{"compound": "zincblende BP", "system": "Ir-for-B substitution (Ir_B), Δμi = 0 for all elements, relative to the elemental phases", "method": "r²SCAN with HSE06 band edges", "remark": "not checked against measurements", "defect formation enthalpy with the Fermi energy at midgap [eV]": 3.24, "favored charge state for the Fermi level at the gap center [e]": 0.00}
{"compound": "Zn4SeS3", "space_group": "P-43m", "system": "Ag interstitial (Ag_i), ordered alloy, elemental reference states for all atomic chemical potentials", "method": "r²SCAN with HSE06 band edges", "remark": "a lower state may be missing; not checked against measurements", "defect formation enthalpy with the Fermi energy at midgap [eV]": 2.01, "favored charge state for the Fermi level at the gap center [e]": 1}
{"compound": "InAlP2", "space_group": "P-4m2", "system": "B on Al's site, with the pure elements as reservoirs", "method": "HSE", "remark": "not checked against measurements", "defect formation enthalpy with the Fermi energy at midgap [eV]": 2.31, "favored charge state for the Fermi level at the gap center [e]": 0.00, "ΔEf(q = 0) with the Fermi energy at the VBM [eV]": 2.31}
{"compound": "stibnite Sb2S3", "space_group": "Pnma", "system": "P-for-S substitution (P_S), 4c Wyckoff site, 3 Sb neighbors at an average of 2.72 Å, chemical potentials referenced to the elemental phases (Δμi = 0)", "method": "HSE", "remark": "not checked against measurements", "defect formation enthalpy with the Fermi energy at midgap [eV]": 1.13, "favored charge state for the Fermi level at the gap center [e]": -1, "ΔEf(q = -1) with the Fermi energy at the VBM [eV]": 2.05}
{"compound": "orthorhombic Ta3N5", "system": "Fe interstitial (Fe_i), Δμi = 0 for all elements, relative to the elemental phases", "method": "HSE", "remark": "a lower state may be missing; a hybrid suits this metal reservoir poorly; not checked against measurements", "defect formation enthalpy with the Fermi energy at midgap [eV]": -0.81, "favored charge state for the Fermi level at the gap center [e]": 2, "ΔEf(q = +4) with the Fermi energy at the VBM [eV]": -3.81, "ΔEf(q = +3) with the Fermi energy at the VBM [eV]": -3.56, "ΔEf(q = +2) with the Fermi energy at the VBM [eV]": -3.09, "ΔEf(q = +1) with the Fermi energy at the VBM [eV]": -1.26}
{"compound": "rock-salt PbSe", "space_group": "Fm-3m", "system": "Mg on Pb's site, with the pure elements as reservoirs", "method": "HSE", "remark": "not checked against measurements", "defect formation enthalpy with the Fermi energy at midgap [eV]": -1.27, "favored charge state for the Fermi level at the gap center [e]": 0.00, "ΔEf(q = 0) with the Fermi energy at the VBM [eV]": -1.27}
{"compound": "luzonite-type Ga0.75Al0.25As", "system": "Bi replacing Al, ordered compound, μi set to the pure elements", "method": "HSE", "remark": "not checked against measurements", "defect formation enthalpy with the Fermi energy at midgap [eV]": 3.00, "favored charge state for the Fermi level at the gap center [e]": 1, "ΔEf(q = +2) with the Fermi energy at the VBM [eV]": 1.70, "ΔEf(q = +1) with the Fermi energy at the VBM [eV]": 2.16, "ΔEf(q = 0) with the Fermi energy at the VBM [eV]": 3.12}
{"compound": "rhombohedral Sb2Te3", "system": "Pt-for-Sb substitution (Pt_Sb), Δμi = 0 for all elements, relative to the elemental phases", "method": "HSE", "remark": "an unsure finite-size correction; a lower state may be missing; a hybrid suits this metal reservoir poorly; not checked against measurements", "defect formation enthalpy with the Fermi energy at midgap [eV]": -0.23, "favored charge state for the Fermi level at the gap center [e]": -1, "ΔEf(q = -1) with the Fermi energy at the VBM [eV]": 0.01}
{"compound": "Ga7AlAs8", "space_group": "F-43m", "system": "Br on As's site, an ordered alloy, on the 16e site with 4 Ga neighbours at a mean 2.46 Å, with the pure elements as reservoirs", "method": "rev-vdW-DF2 with HSE06 band edges", "remark": "not checked against measurements", "defect formation enthalpy with the Fermi energy at midgap [eV]": 1.15, "favored charge state for the Fermi level at the gap center [e]": 2}
{"compound": "AlSb", "space_group": "F-43m", "system": "Pd-for-Al substitution (Pd_Al), Δμi = 0 for all elements, relative to the elemental phases", "method": "r²SCAN+rVV10 with HSE06 band edges", "remark": "not checked against measurements", "defect formation enthalpy with the Fermi energy at midgap [eV]": 1.67, "favored charge state for the Fermi level at the gap center [e]": -1}
{"compound": "galena (PbS)", "space_group": "Fm-3m", "system": "K-for-Pb substitution (K_Pb), Δμi = 0 for all elements, relative to the elemental phases", "method": "rev-vdW-DF2 with HSE06 band edges", "remark": "not checked against measurements", "defect formation enthalpy with the Fermi energy at midgap [eV]": -1.37, "favored charge state for the Fermi level at the gap center [e]": -1}
{"compound": "ZrSiO4", "space_group": "I41/amd", "system": "Ru on Si's site, with the pure elements as reservoirs", "method": "r²SCAN with HSE06 band edges", "remark": "not checked against measurements", "defect formation enthalpy with the Fermi energy at midgap [eV]": 8.82, "favored charge state for the Fermi level at the gap center [e]": 0.00}
{"compound": "GaAl3P4", "space_group": "P-43m", "system": "Cr-for-Al substitution (Cr_Al), ordered alloy, elemental reference states for all atomic chemical potentials", "method": "HSE", "remark": "a hybrid suits this metal reservoir poorly; not checked against measurements", "defect formation enthalpy with the Fermi energy at midgap [eV]": 1.93, "favored charge state for the Fermi level at the gap center [e]": 0.00, "ΔEf(q = +1) with the Fermi energy at the VBM [eV]": 1.48, "ΔEf(q = 0) with the Fermi energy at the VBM [eV]": 1.93, "ΔEf(q = -1) with the Fermi energy at the VBM [eV]": 3.21}
{"compound": "Al4Sb3As", "space_group": "P-43m", "system": "N-for-As substitution (N_As), ordered alloy, elemental reference states for all atomic chemical potentials", "method": "rev-vdW-DF2 with HSE06 band edges", "remark": "not checked against measurements", "defect formation enthalpy with the Fermi energy at midgap [eV]": 0.33, "favored charge state for the Fermi level at the gap center [e]": 0.00}
{"compound": "Mg3CdTe4", "space_group": "P-43m", "system": "Ni-for-Mg substitution (Ni_Mg), ordered alloy, elemental reference states for all atomic chemical potentials", "method": "rev-vdW-DF2 with HSE06 band edges", "remark": "not checked against measurements", "defect formation enthalpy with the Fermi energy at midgap [eV]": 2.71, "favored charge state for the Fermi level at the gap center [e]": 0.00}
{"compound": "B-Nb2O5", "system": "K interstitial (K_i), Δμi = 0 for all elements, relative to the elemental phases", "method": "r²SCAN with HSE06 band edges", "remark": "a lower state may be missing; not checked against measurements", "defect formation enthalpy with the Fermi energy at midgap [eV]": -0.34, "favored charge state for the Fermi level at the gap center [e]": 1}
{"compound": "orthorhombic SrBi2Ta2O9", "space_group": "Cmc2_1", "system": "Ag-for-Bi substitution (Ag_Bi), Δμi = 0 for all elements, relative to the elemental phases", "method": "r²SCAN with HSE06 band edges", "remark": "not checked against measurements", "defect formation enthalpy with the Fermi energy at midgap [eV]": 3.56, "favored charge state for the Fermi level at the gap center [e]": -2}
{"compound": "Si2CN4", "space_group": "Aea2", "system": "Ir-for-Si substitution (Ir_Si), Δμi = 0 for all elements, relative to the elemental phases", "method": "r²SCAN with HSE06 band edges", "remark": "not checked against measurements", "defect formation enthalpy with the Fermi energy at midgap [eV]": 7.25, "favored charge state for the Fermi level at the gap center [e]": -1}
{"compound": "wurtzite BeO", "space_group": "P63mc", "system": "Nb on Be's site, with the pure elements as reservoirs", "method": "rev-vdW-DF2 with HSE06 band edges", "remark": "not converged with the cell's size; not checked against measurements", "defect formation enthalpy with the Fermi energy at midgap [eV]": 7.62, "favored charge state for the Fermi level at the gap center [e]": 1}
{"compound": "Al8SbAs7", "space_group": "F-43m", "system": "Ar interstitial (Ar_i), ordered alloy, elemental reference states for all atomic chemical potentials", "method": "rev-vdW-DF2 with HSE06 band edges", "remark": "a lower state may be missing; not checked against measurements", "defect formation enthalpy with the Fermi energy at midgap [eV]": 3.82, "favored charge state for the Fermi level at the gap center [e]": 0.00}
{"compound": "monoclinic As2Se3", "space_group": "P2_1/c", "system": "Mn interstitial (Mn_i), Δμi = 0 for all elements, relative to the elemental phases", "method": "rev-vdW-DF2 with HSE06 band edges", "remark": "a lower state may be missing; not checked against measurements", "defect formation enthalpy with the Fermi energy at midgap [eV]": 0.24, "favored charge state for the Fermi level at the gap center [e]": 2}
{"compound": "MgZnSe2", "space_group": "P-4m2", "system": "B interstitial (B_i), ordered alloy, elemental reference states for all atomic chemical potentials", "method": "rev-vdW-DF2 with HSE06 band edges", "remark": "a lower state may be missing; not checked against measurements", "defect formation enthalpy with the Fermi energy at midgap [eV]": 3.37, "favored charge state for the Fermi level at the gap center [e]": 1}
{"compound": "InAl7N8", "space_group": "Cm", "system": "Sc-for-In substitution (Sc_In), ordered alloy, elemental reference states for all atomic chemical potentials", "method": "HSE", "remark": "a hybrid suits this metal reservoir poorly; not checked against measurements", "defect formation enthalpy with the Fermi energy at midgap [eV]": -3.67, "favored charge state for the Fermi level at the gap center [e]": 0.00, "ΔEf(q = 0) with the Fermi energy at the VBM [eV]": -3.67}
{"compound": "tetragonal perovskite BaTiO3", "system": "Pd-for-Ba substitution (Pd_Ba), Δμi = 0 for all elements, relative to the elemental phases", "method": "rev-vdW-DF2 with HSE06 band edges", "remark": "the perfect host is probably unstable at 0 K; not checked against measurements", "defect formation enthalpy with the Fermi energy at midgap [eV]": 7.38, "favored charge state for the Fermi level at the gap center [e]": 0.00}
{"compound": "cristobalite-like GeSe2", "space_group": "I-42d", "system": "Pt interstitial (Pt_i), Δμi = 0 for all elements, relative to the elemental phases", "method": "HSE", "remark": "a lower state may be missing; a hybrid suits this metal reservoir poorly; not checked against measurements", "defect formation enthalpy with the Fermi energy at midgap [eV]": 0.58, "favored charge state for the Fermi level at the gap center [e]": 0.00, "ΔEf(q = +2) with the Fermi energy at the VBM [eV]": -0.45, "ΔEf(q = +1) with the Fermi energy at the VBM [eV]": -0.13, "ΔEf(q = 0) with the Fermi energy at the VBM [eV]": 0.58, "ΔEf(q = -2) with the Fermi energy at the VBM [eV]": 4.37}
{"compound": "zinc-blende CdTe", "space_group": "F-43m", "system": "Be on Cd's site, with the pure elements as reservoirs", "method": "rev-vdW-DF2 with HSE06 band edges", "remark": "not checked against measurements", "defect formation enthalpy with the Fermi energy at midgap [eV]": 0.23, "favored charge state for the Fermi level at the gap center [e]": 0.00}
{"compound": "Ge4Se3S", "space_group": "P-1", "system": "Pt-for-Ge substitution (Pt_Ge), ordered alloy, Wyckoff position 2i, coordination 1 S + 2 Se, d_avg = 2.53 Å, Δμ = 0 relative to the pure elements", "method": "HSE", "remark": "a hybrid suits this metal reservoir poorly; not checked against measurements", "defect formation enthalpy with the Fermi energy at midgap [eV]": 0.45, "favored charge state for the Fermi level at the gap center [e]": 0.00, "ΔEf(q = +1) with the Fermi energy at the VBM [eV]": 0.35, "ΔEf(q = 0) with the Fermi energy at the VBM [eV]": 0.45, "ΔEf(q = -2) with the Fermi energy at the VBM [eV]": 2.05}
{"compound": "GaAlSb2", "space_group": "P-4m2", "system": "Sr on Ga's site, an ordered alloy, with the pure elements as reservoirs", "method": "HSE", "remark": "not checked against measurements", "defect formation enthalpy with the Fermi energy at midgap [eV]": 0.68, "favored charge state for the Fermi level at the gap center [e]": -1, "ΔEf(q = 0) with the Fermi energy at the VBM [eV]": 1.04, "ΔEf(q = -1) with the Fermi energy at the VBM [eV]": 1.23}
{"compound": "2H-MoSe2", "space_group": "P63/mmc", "system": "interstitial Fe, with the pure elements as reservoirs", "method": "r²SCAN+rVV10 with HSE06 band edges", "remark": "a lower state may be missing; not checked against measurements", "defect formation enthalpy with the Fermi energy at midgap [eV]": 2.11, "favored charge state for the Fermi level at the gap center [e]": 1}
{"compound": "PbZrO3", "space_group": "Pbam", "system": "B on Zr's site, with the pure elements as reservoirs", "method": "r²SCAN with HSE06 band edges", "remark": "not checked against measurements", "defect formation enthalpy with the Fermi energy at midgap [eV]": 5.03, "favored charge state for the Fermi level at the gap center [e]": -1}
{"compound": "3R-MoS2", "space_group": "R3m", "system": "Pt interstitial (Pt_i), Δμi = 0 for all elements, relative to the elemental phases", "method": "r²SCAN+rVV10 with HSE06 band edges", "remark": "a lower state may be missing; not checked against measurements", "defect formation enthalpy with the Fermi energy at midgap [eV]": 1.89, "favored charge state for the Fermi level at the gap center [e]": 0.00}
{"compound": "MgZn7Se8", "space_group": "F-43m", "system": "Bi-for-Mg substitution (Bi_Mg), ordered alloy, elemental reference states for all atomic chemical potentials", "method": "r²SCAN with HSE06 band edges", "remark": "not checked against measurements", "defect formation enthalpy with the Fermi energy at midgap [eV]": 3.45, "favored charge state for the Fermi level at the gap center [e]": 1}